First-principles data

At the r2SCAN+rVV10 level, Cd single atom on defective free-standing 1H-WS2 monolayer with a four-atom vacancy (1 W + 3 neighbouring S) cut from the upper side (at the transition state for passing through) shows a deformation energy of the sheet of 1.58 eV.
According to r2SCAN+rVV10, one Ca atom on suspended single-layer 1H-WS2 with a pair of neighbouring V_S in the upper face (at the transition state for passing through) has a deformation energy of the sheet of 7.11 eV.